Calculated properties

Mn2Co2Ni5 in C2/m, #12 / MEAM (force field) / frequency of the lowest Γ-point optical mode (negative values denote imaginary frequencies): 165.4 cm⁻¹
ScTaPt4Ga2 in P-6m2, #187 / MACE-MPA-0 (machine-learned potential) / formation energy per atom: -0.83 eV/atom
SnGe5SeTe5 in Pm, #6 / SCAN+rVV10 (remark: doubtful: it includes the strain energy of another functional's geometry) / formation energy per atom: -0.08 eV/atom
L12 CoNi3 in Pm-3m, #221 / PBEsol (remark: doubtful: the cell is unstable against strain in DFT) / Voigt–Reuss–Hill shear modulus: 115.5 GPa / E_Hill: 298.1 GPa / elastic modulus C11: 329.8 GPa / elastic modulus C12: 190.2 GPa / elastic modulus C44: 161.9 GPa / Poisson's ratio (Hill): 0.290
Cu5Sn in Cmmm, at 4 GPa / r2SCAN / density of states within about 0.2 eV of the Fermi energy: 0.270 states/eV per atom
MnPtS2 in R-3m, #166 / PBEsol / crystallographic density D_x: 8.756 g/cm3 / ⟨d_NN⟩: 2.245 angstrom / cell parameter a: 3.084 angstrom / lattice constant c: 21.70 angstrom / avg. NN distance at the Pt site (2 neighbors): 2.252 angstrom
ordered Mg0.5Cd0.5Te in Amm2, #38 / HSE06 / cell parameter a: 4.656 angstrom / lattice parameter b: 9.319 angstrom / lattice constant c: 12.99 angstrom / crystallographic density D_x: 4.618 g/cm3 / ⟨d_NN⟩: 2.814 angstrom
K2H4SnS2O10 in P-1, #2 / HSE06 / calculated smallest direct gap: 4.847 eV